Simulation summary

| formula | space group | case | functional | remark | result |
|---|---|---|---|---|---|
| orthorhombic PbGe$_2$Si$_5$ | Pmm2 | +1.2% uniaxial strain along [001] | PBEsol | - | V/N 23 A^3/atom |
| Cr2CdC | Cm | spins parallel | r²SCAN | doubtful | net magnetization 0.9 μ_B/atom |
| monoclinic SiMnSe$_4$ | C2/m | on the lattice of TiMnSe4 | HSE06 | - | calculated band gap E$_g$ 0.0 eV |
| SrPbZnSb2 | Cmc21 | - | r²SCAN | - | crystallographic density D$_x$ 6.504 g/cm^3; average nearest-neighbor distance 2.964 Å; unit cell dimension a 4.759 Å; unit-cell edge length b 17.50 Å; c-axis lattice parameter 7.404 Å; mean distance between the lead site and the 14 closest atoms 3.540 Å |
| cubic VCo$_2$Sn | Fm$\bar{3}$m | - | HSE12s | doubtful: the cell isn't fully relaxed | density of states N(E) averaged over approximately E$_F$ ± 0.2 eV 0.234 states/eV per atom; spin polarization near E$_F$ -4.11 %; Voigt–Reuss–Hill shear modulus 66.92 GPa; Young's modulus E in the Hill approximation 167.3 GPa; elastic constant C$_{11}$ 221.7 GPa; elastic constant C$_{12}$ 60.87 GPa |
| trigonal ordered ZnPbS$_{0.5}$Se$_{1.5}$ | P3m1 | - | HSE06 | - | crystallographic density D$_x$ 5.792 g/cm^3; average nearest-neighbor distance 2.599 Å; unit cell dimension a 4.117 Å; c-axis lattice parameter 15.90 Å; mean distance between the zinc site and the 4 closest atoms 2.486 Å |
| trigonal Al$_3$PAs$_2$ | P$\bar{3}$m1 | - | LAK | - | V/N 18 A^3/atom |
| cubic NbIrCoCu | F$\bar{4}$3m | - | vdW-DF-cx | - | E$_{form}$ -0.2 eV atom⁻¹ |
| rhombohedral CaSc$_2$FeSe$_6$ | R$\bar{3}$ | - | PBEsol | - | V/N 22 A^3/atom |
| tetragonal Ba$_2$CoPtN | P4/mmm | at 6 GPa | r²SCAN | - | density of states N(E) averaged over approximately E$_F$ ± 0.4 eV 0.310 states/eV per atom; maximum local spin moment 1.355 μ_B |
| SnVPt2Se8 | P2/m | - | HSE06 | doubtful: it includes the strain energy of another functional's geometry | E$_{form}$ -0.5 eV atom⁻¹ |
| V3MoC4 | Imma | - | N12 | doubtful: it includes the strain energy of another functional's geometry | E$_{form}$ -0.3 eV atom⁻¹ |
| cubic CuNb | Pm$\bar{3}$m | on the lattice of CuZr | PET-OMat-S (machine-learned potential) | without LO-TO splitting | maximum zone-center phonon frequency (no LO-TO splitting) 114 cm⁻¹ |
| orthorhombic NbIrSi | Pnma | on the lattice of ZrIrSi | MACE-MPA-0 (machine-learned potential) | - | bulk modulus B$_0$ 153 GPa |
| orthorhombic ordered MgS$_{0.2}$Se$_{0.8}$ | Immm | - | PBEsol | doubtful | conduction-band effective mass 0.29 m₀ |
| cubic CrIr$_3$ | Pm$\bar{3}$m | - | HSE06 | doubtful | density of states N(E) averaged over approximately E$_F$ ± 0.2 eV 0.502 states/eV per atom; spin polarization near E$_F$ 38.28 %; maximum local spin moment 2.990 μ_B |
| monoclinic CsRb$_2$I$_3$Br$_6$ | C2/m | - | PBEsol+D3(BJ) | - | conduction-band effective mass 0.70 m₀ |
| orthorhombic InAl$_5$NAs$_5$ | Pmm2 | - | PBEsol | - | polycrystalline longitudinal sound velocity 5.649 km s⁻¹; shear sound speed (polycrystalline) 3.099 km s⁻¹; Θ$_D$ (elastic) 371.8 K |
| monoclinic ordered Mg$_{0.4}$Cd$_{0.4}$Hg$_{0.2}$Te | Cm | -1% biaxial strain in the (001) plane | PET-MAD-S 1.6 (machine-learned potential) | - | V/N 34 A^3/atom |
| orthorhombic LiSnNO | Pmmn | - | LDA | doubtful | hole effective mass m$_h$* harmonically averaged over directions 0.808 m₀ |
| monoclinic ScGaAl$_2$P$_4$ | C2/m | - | HSE06 | - | calculated band gap E$_g$ 0.0 eV |
| tetragonal BaCdPt | P4/nmm | - | r²SCAN | - | Voigt–Reuss–Hill shear modulus 18.33 GPa; Young's modulus E in the Hill approximation 48.71 GPa; elastic constant C$_{11}$ 73.05 GPa; elastic constant C$_{12}$ 27.45 GPa; elastic constant C$_{13}$ 40.56 GPa; elastic constant C$_{33}$ 63.92 GPa |
| B2 CuZn | - | -1.5% biaxial strain in the (111) plane | PBEsol | without LO-TO splitting | maximum zone-center phonon frequency (no LO-TO splitting) 228 cm⁻¹ |
| cubic ordered KTa$_{0.5}$Nb$_{0.5}$O$_3$ | Fm$\bar{3}$m | - | MACE-MPA-0 (machine-learned potential) | - | V/N 13 A^3/atom |